Calculated properties

Calculations on C10H22Cl2CuN2 in C2 with r2SCAN+rVV10 yield a D_calc of 1.64 g cm⁻³. With r2SCAN+U, we obtain for VOF₂ in #1 a shortest V–O distance of 1.61 Å and a shortest V–F distance of 1.92 Å. With r2SCAN shifted to the HSE06 gap, we obtain for Cs₂TiPo₃O₁₂ in #166 a RI at 589 nm (polarization ⊥ c) of 2.64 and a refractive index n in the crystallographic c direction at λ = 589 nm of 2.87. With r²SCAN, we obtain for Mg5Ga in P-6m2 an avg. Bader vol. (Mg) of 16.9 Å³ and an avg. Bader vol. (Ga) of 35.4 Å³. Calculations on C₁₇H₁₅N₂O₂ in #9 with r2SCAN+rVV10 yield a calculated bandgap of 1.04 eV. Calculations on Li₄Ba₃Bi₄ in #71 with r2SCAN+rVV10 (remark: metallic, and in good metals electrons carry most of the heat) yield a B/G ratio of 1.32, a speed of sound (longitudinal) of 3.14 km/s, a S-wave velocity VS of 1.93 km/s, an average sound velocity of 2.13 km/s, a θ_Debye of 204 K and a minimum phonon thermal conductivity of 0.40 W/m-K. Calculations on Sc₂HfNi₄Si₄ in #71 with r²SCAN yield a single-crystal elastic constant C44 of 103 GPa, a single-crystal elastic constant C55 of 108 GPa and a single-crystal elastic constant C66 of 120 GPa. With r²SCAN, we obtain for SrSiF₆ in #166 a 3p orbital population per Si atom (occupied states) of 0.6, an occupied Si 3p band centre relative to the VBM of -4.49 eV, a 2p orbital population per F atom (occupied states) of 5.7 and an occupied F 2p band centre relative to the VBM of -2.32 eV. With r²SCAN, we obtain for LaIrSi₃ in #107 a maximum ρλ over the transport axes of 20.0 ×10⁻¹⁶ Ω m². Calculations on NaPu₂Br₆ in #146 with HSE yield a calculated minimum direct energy gap of 0.93 eV. Calculations on Ba₂Ni₃CuSi₂ in #156 with r²SCAN yield a maximum ρλ over the transport axes of 110 ×10⁻¹⁶ Ω m². With r²SCAN, we obtain for MnCuAu₁₄ in #38 an electronic density of states N(EF) with SO coupling of 0.31 per eV per atom. With r²SCAN, we obtain for KIO₃ in #161 an electric field gradient (EFG) Vzz at potassium nuclei of 1.12 ×10²¹ V/m², an EFG asymmetry parameter η at the K site of 0.00, an unsigned quadrupole coupling constant (QCC) of K of 1.64 MHz, a highest-frequency K NQR line of 0.818 MHz, an electric field gradient (EFG) Vzz at iodine nuclei of -53.4 ×10²¹ V/m² and an EFG asymmetry parameter η at the I site of 0.00. Calculations on Ba₂(CN₂)F₂ in #164 with r²SCAN yield an avg. Bader vol. (Ba) of 25.8 Å³, an avg. Bader vol. (C) of 8.8 Å³, an avg. Bader vol. (N) of 21.5 Å³ and an avg. Bader vol. (F) of 16.5 Å³. Calculations on Cs₂MgTe₂ in #72 with r2SCAN+rVV10 yield an energy above the convex hull of 0.0 meV atom⁻¹, a cohesion energy of 2.97 eV/atom, a D_calc of 4.10 g cm⁻³ and a formation energy E_f calculated with spin–orbit coupling (SOC) of -1.284 eV/atom. With r2SCAN+U, we obtain for Cr(SO₄)F in #15 a single-crystal elastic constant C44 of 34.6 GPa, a single-crystal elastic constant C55 of 103 GPa, a single-crystal elastic constant C66 of 50.6 GPa, a single-crystal elastic constant C15 of -68.0 GPa, a single-crystal elastic constant C25 of 9.1 GPa and a single-crystal elastic constant C35 of 10.0 GPa. Calculations on Sr₂CrMoO₆ in #12 with r2SCAN+U yield an average electron effective mass of 3.40 m_e. Calculations on MnNiP in Pnma with r²SCAN yield an unsigned quadrupole coupling constant (QCC) of Ni of 6.95 MHz, a highest-frequency Ni NQR line of 3.49 MHz, an electric field gradient (EFG) Vzz at phosphorus nuclei of 1.53 ×10²¹ V/m² and an EFG asymmetry parameter η at the P site of 0.16. Calculations on BiCu₃Cr₄O₁₂ in #204 with r2SCAN+U yield a density of states effective mass for electrons of 8.0 m_e, a CB effective density of states at room temperature of 5.7e+20 cm⁻³, a separation between the lowest conduction band and the next one of the same spin of 0.00 eV, an effective hole mass of 3.7 m_e, a mdh* of 3.9 m_e and a Nv at room temperature of 1.9e+20 cm⁻³. Calculations on SrTe in #194 with r2SCAN+rVV10 yield a shortest Sr–Te distance of 3.35 Å. With r2SCAN+rVV10, we obtain for La₃GeP in #59 a 4p orbital population per Ge atom (occupied states) of 3.0, a centroid of the occupied Ge 4p PDOS (EF = 0) of -1.49 eV, a 3p orbital population per P atom (occupied states) of 3.7 and a centroid of the occupied P 3p PDOS (EF = 0) of -2.92 eV. With r2SCAN+rVV10, we obtain for TlHgInI₂ in #11 an occupied In 5s band centre relative to the VBM of -2.98 eV, a 5p orbital population per In atom (occupied states) of 1.2, a 5p orbital population per I atom (occupied states) of 5.2 and an occupied I 5p band centre relative to the VBM of -1.99 eV. With r²SCAN, we obtain for Ni₃Rh₄Ir in #12 a Drude plasma energy ħΩ_p of 4.68 eV, a root-mean-square Fermi velocity of 3.11 ×10⁵ m/s, a bulk resistivity × electron mean free path of 7.84 ×10⁻¹⁶ Ω m², a ħω_p,min of 4.28 eV, a highest plasma frequency ωp in any direction of 4.98 eV and a ρ × λ (best axis) of 7.21 ×10⁻¹⁶ Ω m². Calculations on Mg2Ga6Sn in Imm2 with r²SCAN yield a D(EF) of 0.32 per eV per atom.